Simulation summary

Q: What does hybrid DFT (HSE06) give for MnAl2TiO6 (R3) ((0001) biaxial strain, ε = -0.5%) (remark: not the ground state)?
A: The maximum spin magnetic moment on a single atom is 4.301 μB, the ΔE vs. the undeformed cell is 0.758 meV/atom and the mean in-plane stress (negative in compression) is -2.582 GPa.